Calculated properties

We ran r2SCAN+rVV10 on FeI<sub>12</sub>Y<sub>7</sub> (No. 148) and found that its C11 is 43.1 GPa, its C12 is 12.5 GPa, its C13 is 11.3 GPa, its C33 is 40.0 GPa, its C44 is 13.5 GPa and its C14 is 2.4 GPa.
We ran r2SCAN on Ni24Pt5 (I-43m) and found that its volume is 11.5 Å³ per atom.
When Al<sub>6</sub>BaCu (No. 123) is calculated with r2SCAN, the color coordinate L* is 81, the CIELAB a* is 0.00, the CIELAB yellow-blue coordinate b* is -4 and the CIELAB chroma C* is 4.
When Co<sub>3</sub>Sc<sub>2</sub> (No. 71) is calculated with r2SCAN, the Sc 3d contribution to N(E<sub>F</sub>) in states per eV per Sc atom is 0.45 and the Co 3d contribution to N(E<sub>F</sub>) in states per eV per Co atom is 0.51.
We ran r2SCAN on Mg<sub>2</sub>NiSi (No. 194) and found that its abs(C<sub>Q</sub>) for Ni is 18.5 MHz, its highest pure quadrupole resonance frequency of nickel is 9.24 MHz, its electric field gradient V<sub>zz</sub> at Si is 6.44 ×10²¹ V/m² and its Si quadrupolar asymmetry parameter η<sub>Q</sub> is 0.00.
We ran r2SCAN on Au<sub>6</sub>CoZn<sub>12</sub> (No. 166) and found that its electric field gradient V<sub>zz</sub> at Co is -2.29 ×10²¹ V/m², its Co quadrupolar asymmetry parameter η<sub>Q</sub> is 0.00, its abs(C<sub>Q</sub>) for Co is 23.2 MHz and its highest pure quadrupole resonance frequency of cobalt is 4.98 MHz.
When Au<sub>3</sub>Ba<sub>2</sub>CuSn<sub>4</sub> (No. 115) is calculated with r2SCAN, the dip position in the reflection spectrum is 470 nm and the R<sub>min</sub> at the reflectivity dip is 46 %.
When AuLi<sub>3</sub> (No. 225) is calculated with r2SCAN, the ε<sub>2</sub>^inter(0.5 eV) is 22, the ε<sub>2</sub>^inter(0.75 eV) is 50, the ε<sub>2</sub>^inter(1 eV) is 57, the ε<sub>2</sub>^inter(1.25 eV) is 25, the ε<sub>2</sub>^inter(1.5 eV) is 13 and the ε<sub>2</sub>^inter(2 eV) is 3.5.